Simulation summary

Within WC, ordered Mg0.4Cd0.6Se0.4Te0.6 (I-4m2, #119) (remark: doubtful: it includes the strain energy of another functional's geometry) is found to have a formation energy per atom of -0.6 eV/atom.

Within DFT (PBEsol), Cl substituting for F (site 5 of 5) in AgSeF5 (Cc) (5% Cl) (remark: doubtful: a label or description may not fit the structure that was computed) is found to have an avg. dopant–NN distance of 2.415 Å.

The (110) facet of OTa (Pm-3m, #221) (12.8 Å film) was studied in AM05 (remark: doubtful: it includes the strain energy of another functional's geometry), where its γ_surf equals 3.0 J/m2.

Within optB86b-vdW, Ge replacing Sn (site 2 of 3) in AgCa2Sn4Zn3 (C222, #21) (1 in 12) (remark: doubtful: it includes the strain energy of another functional's geometry) is found to have a substitution energy E_sub of 0.0 eV.

The (11-20) facet of CN3Ta4 (P-6m2, #187) (5.9 Å film) was studied in vdW-DF2 (remark: doubtful: it includes the strain energy of another functional's geometry), where its γ_surf equals 2.6 J/m2.

The (11-20) surface of InAlPSb (R3m) (6.3 Å film) was studied in HSEsol+SOC, where its IP equals 5.4 eV.

Within HISS+SOC, a (11-20) film of MgZn2P2 (about 8 Å thick (on the ordered crystal's own axes)) is found to have a theoretical VBM–CBM gap of 1.9 eV.

PbSe5Sr4 (I4/m, #87) was studied in DFT (PBEsol) (remark: without LO-TO splitting), where its highest Γ-point phonon frequency equals 149 cm-1.

Within DFT (r2SCAN), the (110) surface of SrLa2Ag (P4mm) (8.0 Å film) is found to have an average nearest-neighbor distance of 3.274 Å, a film thickness measured between the outermost atomic centers of 5.826 Å and a minimum interatomic distance of 3.124 Å.

Within PBEsol+SOC, ClH2NdO2 (P21/m, #11) (remark: doubtful) is found to have a maximum spin magnetic moment on a single atom of 2.783 μB and a max. abs. orbital moment on a single atom of 1.889 μB.

Nb substituting for Ge (6-fold site) in titanite-type CaGe2O5 (C2/c) (1 in 8) was studied in vdW-DF2, where its theoretical widest DOS gap near the Fermi level EF equals 2.674 eV and its theoretical E_LUMO − E_HOMO equals 0.000 eV.

Within DFT (PBEsol), the (11-20) facet of BrSbSr2 (R-3m, #166) (7.1 Å film) is found to have an IP of 3.6 eV.

Bi replacing Sb in Pd2SbTe3 (P-3, #147) (1 in 6) was studied in MS-PBEl, where its average DOS within approximately ±0.4 eV of the Fermi level equals 0.465 states/eV per atom.

Within GAM, Ca3SiSn2Sr3 (P-62c, #190) is found to have a volume per atom of 35 Å^3/atom.

Neutral interstitial Ge in Ca3Ge2In4 (P31m, #157) (27-atom cell, from the pure elements) was studied in DFT (PBEsol), where its ΔEf equals 1.8 eV.

Within DFT (r2SCAN), alpha″-Fe8N (remark: doubtful: it includes the strain energy of another functional's geometry) is found to have a formation energy per atom of 0.0 eV/atom. As measured, Fe8N (phase not stated) has a formation enthalpy of -11.286 kJ/mol, or -0.012997 eV/atom (298 K).